Calculated properties

gamma-Cu3Sn (Fm-3m, cubic), P = 3 GPa / PET-OMat-S (machine-learned potential) / H − H(Pmmn) 61.10 meV atom⁻¹